A Na_Cu center in L12 CuAu3 (sublattice concentration 1/8) was studied in r2SCAN, where its substitution energy equals -0.71 eV.

A Ga_Zn center (site 2 of 2) in Zn2CdTe3 (No. 20) (sublattice concentration 1/8) was studied in r2SCAN, where its substitution energy equals 1.18 eV.

Within r2SCAN, a Se_O center in K2H6PbO6 (No. 148) (sublattice concentration 1/24) is found to have a substitution energy of 2.70 eV.

A Sn_Nb center in palmierite-type Nb2Ba3O8 (No. 166) (sublattice concentration 1/4) was studied in MACE-MPA-0 (machine-learned potential), where its substitution energy equals 5.68 eV.

Within HSE06, a Pb_Ga center in ordered In0.25Ga0.5Al0.25As (No. 121) (sublattice concentration 1/10) (remark: doubtful: it includes the strain energy of another functional's geometry) is found to have a substitution energy of 1.94 eV.

Within HSE06, a Cu_Ag center in chalcopyrite GaAgS2 (No. 122) (sublattice concentration 1/8) (remark: doubtful: it includes the strain energy of another functional's geometry) is found to have a substitution energy of -0.15 eV.

Within PET-OMat-S (machine-learned potential), an As_Pt center in Al3Pt2 (No. 164) (sublattice concentration 1/18) is found to have a substitution energy of 3.14 eV.

An Ag_Pb center (site 1 of 2) in SnPb7S8 (No. 139) (sublattice concentration 1/14) was studied in PET-OMAD-S (machine-learned potential), where its substitution energy equals 1.17 eV.

A Ca_Y center in AlB2-type YSi2 (sublattice concentration 1/8) was studied in r2SCAN, where its substitution energy equals 0.74 eV.

Ta substituting for Sc (site 2 of 3) in LaSc3Zn4 (P4/mmm) (1 in 12) was studied in rev-vdW-DF2 (remark: doubtful: it includes the strain energy of another functional's geometry), where its substitution energy equals 1.93 eV.

Within PBEsol, a Sn_Sb center in Ti4C2SbP (No. 187) (sublattice concentration 1/4) is found to have a substitution energy of -0.27 eV.

A B_C center (site 3 of 3) in Zr2Hf3C3N2 (No. 8) (sublattice concentration 1/9) was studied in r2SCAN+rVV10+SOC (remark: doubtful: it includes the strain energy of another functional's geometry), where its substitution energy equals 1.19 eV.

Within r2SCAN, a Zr_La center in TiNiSi-type SnPdLa (sublattice concentration 1/8) is found to have a substitution energy of 1.17 eV.

Re substituting for Cu in CuBS2 (I-42d) (1 in 8) was studied in PBEsol, where its substitution energy equals 4.00 eV.

A Ge_Si center in VTi2Si2 (No. 127) (sublattice concentration 1/12) was studied in r2SCAN, where its substitution energy equals 0.35 eV.

Zr substituting for La (site 3 of 3) in BaLa5Sb6 (C2/m) (1 in 15) was studied in SG4 (remark: doubtful: it includes the strain energy of another functional's geometry), where its substitution energy equals 0.97 eV.